Computed values

compound	space group	case	theory	remark	energy relative to the Cm ordering with 44% unlike pairs [meV atom⁻¹]
indium gallium antimonide InGa<sub>2</sub>Sb<sub>3</sub>	Cm	Cm-type order, 50% pairs of dissimilar atoms	HSE06	doubtful: it includes the strain energy of another functional's geometry	-5.474